## AgNi2IrO6 (space group #146)
DFT (PBEsol) results
remark: doubtful
formation energy: -0.61 eV per atom

## PtCo2Fe3 (space group #164)
r2SCAN meta-GGA results
formation energy: -0.20 eV per atom

## WPdSi (space group Pnma)
SCAN+rVV10 results
remark: doubtful: it relaxed to a cell whose proportions differ from the given one's by over 8%
formation energy: -0.20 eV per atom

## Mg6Si3Ge (space group Amm2)
LAK results
remark: doubtful: it includes the strain energy of another functional's geometry
formation energy: 0.03 eV per atom

## In6N3PAs2 (space group #157)
MS-B86bl results
remark: doubtful: it includes the strain energy of another functional's geometry
formation energy: 0.22 eV per atom

## Ga2Co2Y (space group #129)
DFT (PBEsol) results
formation energy: -0.43 eV per atom

## SnZn2HgS4 (space group P-42m)
DFT (PBEsol) results
formation energy: -0.43 eV per atom

## Sr2HfTiO6 (space group I4/m)
r2SCAN meta-GGA results
formation energy: -3.61 eV per atom

## SnAgPd2 (space group #225)
OFR2 results
remark: doubtful: it includes the strain energy of another functional's geometry
formation energy: -0.37 eV per atom

## Bi4GaAl3S8 (space group #2)
r2SCAN meta-GGA results
remark: doubtful: it includes the strain energy of another functional's geometry
formation energy: -0.79 eV per atom

## Mg8N4H3F (space group #166)
r2SCAN meta-GGA results
formation energy: -0.98 eV per atom

## GaV2C (space group #166)
BLYP results
remark: doubtful: it includes the strain energy of another functional's geometry
formation energy: -0.44 eV per atom

## SnGeSSe3 (space group #11)
r2SCAN+D3(BJ)-ATM results
formation energy: -0.33 eV per atom

## Pt8Rh (space group #139)
r2SCAN meta-GGA results
formation energy: 0.00 eV per atom

## Ti2CoCu (space group P4mm)
r2SCAN meta-GGA results
formation energy: -0.12 eV per atom

## Zr2SeTe3 (space group Pm), sheet, 1 layer
r2SCAN+D3(BJ) results
formation energy: -1.09 eV per atom